According to r²SCAN, Fe2O5Si [I41/amd] has a density of 4.06 g/cm³, an energy above competing phases of 85 meV/atom and a cohesive energy of 5.63 eV/atom.
According to r²SCAN, CaNi2Si2 [I4/mmm] has a formation energy of -0.7 eV/atom.
At the r²SCAN level, MnMoO4 [Pnma] (remark: not an altermagnet) shows a spin polarisation of a current along its best direction of 0.00 %, a largest altermagnetic splitting of 0.00 eV and a mean altermagnetic splitting of 0.000 eV.
At the r2SCAN+rVV10 level, Ni9Cu3Ge10Si2 [Pm] shows a volume of 14 Å³/atom.
According to r2SCAN+rVV10, PtS4Sb2 [C2/m] has a density of 5.35 g/cm³, an energy above competing phases of 77 meV/atom and a cohesive energy of 3.73 eV/atom.
At the r²SCAN level, Fe4O9PbTe [Pmc21] shows a formation energy of -1.5 eV/atom.
At the RPBE against the same mixture relaxed again level, ordered ZrIrSb0.5As0.5 [P-4m2] (compare: mixture) shows an energy in RPBE above the mixture of its competing phases of 19 meV per atom.
According to r²SCAN, Ag4BaHf [Pmma] has a volume of 25 Å³/atom.